We ran r²SCAN on a Ge substitutional on Se (GeSe) in Ag3NO3Se in R3c (sublattice concentration 1/4) (remark: doubtful) and found that its net spin moment of the cell is 2 μB and its largest spin moment on one atom is 0.500 μB.
When a Pt substitutional on Al (PtAl) in cubic double perovskite Sr2AlTaO6 (sublattice concentration 1/4) is calculated with LDA (remark: doubtful), the net spin moment of the cell is 0.407 μB and the largest spin moment on one atom is 0.231 μB.